First-principles data

Crystal, Case, Method, Remark, Stretched Ir-C bond length in the TS geometry (bond breaking) [Å], "Absolute value of the transition-state imaginary frequency, frozen slab [cm^-1]", net Bader charge of the adsorbate at the transition state [e], ΔE_ZPE‡ for the forward reaction [eV]
the reaction IrCp(CO)2* → Ir(CO)2* + (Cp)* on Ir(111) precovered with 3.7 NH per nm², 1.61 nm² cell, rev-vdW-DF2, the layer has a lower arrangement that the search missed; the search may have missed a lower arrangement of the layer, 2.66, 203, -0.24, -0.05
reaction IrCl(CO)3* → IrCl(CO)2* + CO* on Al/Ir-terminated IrAl(110) precovered with 2.0 CH3CH(CH2)CH3 per nm², 1.02 nm² surface supercell, rev-vdW-DF2, further bonds break past the saddle, 2.55, 100, -1.44, -0.02